When a C atom (bonded to H, O and 2 C; C-O 1.42 Å, C-C 1.52 Å) of intact adsorbed Ti(OiPr)4 on adsorbate-free Cu (111) facet (surface coverage 0.67 nm⁻²) is calculated with RPBE ΔSCF on r2SCAN+rVV10 geometries (remark: not checked against measurements; the hole is probably overscreened in this small cell; a charge-transfer final state, so the main line may lie higher), the core-level C 1s binding-energy shift (relative to C bonded to H, O and 2 C in gaseous Ti(OiPr)4, after adding the adsorbate-free surface's work function) is 0.87 eV.
We ran binary-encounter-Bethe (BEB) theory on G0W0 levels//ωB97X-D3(BJ) on gaseous CoBr2 (name: cobalt dibromide) (remark: not checked against measurements) and found that its total electron impact ionisation cross-section at 12 eV is 0.407 Å², its total electron impact ionisation cross-section at 15 eV is 2.32 Å², its total electron impact ionisation cross-section at 20 eV is 5.09 Å², its total electron impact ionisation cross-section at 30 eV is 8.47 Å², its total electron impact ionisation cross-section at 50 eV is 11.0 Å² and its total electron impact ionisation cross-section at 70 eV is 11.3 Å².
When a lone Mn ad-atom on Fe(100) is calculated with RPBE (remark: functionals disagree on its spin), the shortest distance to an Fe atom at the most stable adsorption site is 2.51 angstrom, the zad − z_top(clean) at the lowest-energy site is 1.29 angstrom, the net atomic charge from Bader analysis at the most stable site is 0.17 e and the adatom spin moment magnitude (Hirshfeld) at the preferred adsorption site is 4.19 Bohr magnetons.
We ran HSE06-D3(BJ)//r2SCAN+rVV10 on the reaction Fe* + TMEDA(g) → Fe(TMEDA)* (TMEDA = tetramethylethylenediamine) at a top Fe atom (originally bonded to 5 Cl) on FeCl2(10-14) (cell area 1.50 nm²) (remark: not checked against measurements) and found that its reaction energy of the ligand's uptake is -1.59 eV.